DFT results

Task: estimate the revTPSS result for KAuS (space group Cmcm).
Answer: theoretical min. direct gap 2.391 eV